| Crystal | Space group | Case | Functional | Remark | Average electron effective mass [m_e] |
|---|---|---|---|---|---|
| tetragonal SnWO₅ | I4mm, #107 | - | DFT-PBE | doubtful | 1.47 |
| Si5GeN8 | Pm | -1.6% biaxial strain in the (100) plane | DFT-PBEsol | - | 0.80 |
| monoclinic SnGeSi₁₀ | Cm, #8 | biaxially strained by -3% in the (100) plane, cell otherwise fixed | DFT-r2SCAN | doubtful | 0.30 |
| monoclinic LiBiZrTiO₆ | Cm, #8 | - | DFT-r2SCAN | - | 2.22 |
| cubic potassium zinc fluoride | - | uniaxial strain ε = -2% along [001] | DFT-PBE | - | 0.45 |
| orthorhombic YSc₂InN₄ | Pmmm, #47 | - | vdW-DF | - | 0.31 |
| h-BN | P63/mmc | - | DFT (LDA) | - | 0.51 |
| Ge4S2SeTe | Pm | +3% biaxial strain in the (001) plane | DFT (LDA) | - | 0.22 |
| cubic silver metavanadate | Fd-3m, #227 | in the AgTaO₃ lattice | PW91 | - | 0.45 |
| MoWS4 | P-6m2 | -0.8% biaxial strain in the (0001) plane | rev-vdW-DF2 | - | 0.55 |
| gallium selenide | - | two-dimensional (2D) nanosheet, uniaxial Δa/a_0 = +0.5%, with a the shortest lattice vector | DFT-r2SCAN | - | 0.17 |
| orthorhombic Sn₂GeSiO₈ | Imm2, #44 | (001)-plane biaxial strain: -2.4% | DFT-PBE | - | 0.23 |
| In2GaAlO6 | P-6m2 | - | rSCAN | - | 0.26 |
| tetragonal BaPbZr₂O₆ | P4mm, #99 | - | DFT-PBEsol | - | 0.51 |
| triclinic Re₃S₄Cl | P-1, #2 | biaxially strained by +3% in the (001) plane, cell otherwise fixed | DFT (LDA) | doubtful | 1.25 |
| monoclinic Ti₃SnO₈ | C2/m, #12 | - | GFN1-xTB (tight binding) | - | 1.12 |
| WMoSe4 | Pmmn | +1% biaxial strain in the (010) plane, other dimensions held | PBE+D3(BJ) | doubtful: the k-points may have missed a band edge, or a crossing of bands | 0.80 |
| Pb2SnTiO6 | R3m | - | DFT-r2SCAN | - | 0.99 |
| Li2MnV3O8 | R3m | - | PW91 | - | 1.70 |
| tetragonal PbCdPF | P4/nmm, #129 | - | optB88-vdW | - | 0.25 |
| tin monoselenide | - | two-dimensional (2D) nanosheet, in-plane strain: +1%, biaxial | DFT-PBEsol | doubtful | 0.16 |
| trigonal Zn₄Se₃Te | P3m1, #156 | - | DFT-r2SCAN | - | 0.13 |
| manganese titanate-II | - | 4 GPa | DFT-r2SCAN | doubtful | 2.39 |
| tetragonal Y₂ScAlO₆ | I4/m, #87 | 4 GPa | DFT-r2SCAN | - | 0.78 |